We ran rVV10 on HfZrPt2S8 [No. 12] and found that its B0 is 45 GPa.
When HgGa4P4Te [No. 160] (under biaxial strain of -3.6% in the (0001) plane) is calculated with LDA, the electronic density of states near the Fermi level (within about 0.2 eV) is 0.161 states/eV per atom, the elastic strain energy is 25.24 meV/atom and the average in-plane normal stress (+ tensile, − compressive) is -5.162 GPa.
When KClF6 [No. 148] is calculated with r²SCAN (remark: without LO-TO splitting), the highest optical phonon frequency at Γ is 572 cm⁻¹.
We ran GGA-PBEsol on RbK2TlI4 [No. 10] and found that its formation enthalpy is -1.41 eV atom⁻¹.
When HfTa2Ge2Si4 [No. 21] is calculated with MACE-MPA-0 (machine-learned potential), the formation enthalpy is -0.38 eV atom⁻¹.
We ran r2SCAN+D3(BJ) on LuAgOS [Cmme] and found that its formation enthalpy is -2.17 eV atom⁻¹.
We ran AM05 on Ba2OBrI [C2/m] (on the lattice of Sr2OBrI) and found that its calculated band gap is 3.00 eV.
When ScTa2Fe3 [No. 123] is calculated with HSE06, the calculated band gap is 0.00 eV.
When La2AsSe [No. 123] is calculated with GGA-PBEsol, the B0 is 76 GPa.
We ran GGA-PBEsol on NaAgMgSiTe4 [No. 82] and found that its single-crystal elastic constant C33 is 29.36 GPa, its single-crystal elastic constant C44 is 9.68 GPa, its Poisson's ratio from the Hill-averaged bulk and shear moduli is 0.391, its longitudinal acoustic velocity (polycrystalline average) is 3.046 km/s, its aggregate shear-wave velocity VS is 1.288 km/s and its θD^el is 136.5 K.
When Ta2ZrN3 [Ima2] (on the lattice of Ta2NbN3) is calculated with HSE12s, the electronic density of states near the Fermi level (within about 0.4 eV) is 0.193 states/eV per atom.
When MoSi2-type Cr2Al (under uniaxial strain of -2% in the [100] direction) is calculated with PET-OMat-S (machine-learned potential) (remark: without LO-TO splitting), the highest optical phonon frequency at Γ is 375 cm⁻¹.
We ran r²SCAN on Nb3C2 [No. 160] (fixed Zr3C2 cell) and found that its phonon resistivity ρph perpendicular to c at T = 300 K is 63.51 μΩ·cm, its ρph(300 K) along c is 105.0 μΩ·cm, its λe-ph is 1.119 and its electronic mean free path at T = 300 K is 2.101 nm.
We ran vdW-DF3-opt2 on IrSnSe4 [No. 12] (under biaxial strain of +1.6% in the (100) plane) and found that its calculated band gap is 0.00 eV.
When CuNO3 [No. 167] is calculated with r²SCAN, the calculated band gap is 0.53 eV.
We ran rVV10 on Ge2TiF8 [No. 12] and found that its theoretical density is 3.563 g/cc, its mean distance to the closest neighbouring atom is 1.915 Å, its cell length a is 9.593 Å, its b is 7.181 Å, its unit cell dimension c is 4.909 Å and its conventional unit cell angle β is 108.0 degrees.